{"compound": "Si: the Si(001) surface with 3 Ge and 2 H added, and 1 Si removed, structure 980025", "method": "PBEsol", "ΔE vs. initial structure [eV]": -0.27}